Computed values

1. ordered Ba2GeTe2.5Se1.5 in #1: DFT-HSE06 computed lowest direct bandgap 1.46 eV, computed band gap in the presence of spin-orbit coupling 1.31 eV, computed direct band gap with SOC 1.31 eV
2. Sc2N in I41/amd: DFT-r2SCAN rigidity modulus 85.3 GPa, elastic modulus (E) 207 GPa, Poisson ratio (ν) 0.21, density ρ 3.60 g cm⁻³, bulk modulus 119 GPa, universal anisotropy factor AU 0.12